DFT-r2SCAN run on VTcN4H4 (space group Pmma) finished: net magnetic moment = 0.00 μB/atom
r²SCAN+rVV10 run on Cd4Te3Se (space group P-43m) finished: net magnetic moment = 0.00 μB/atom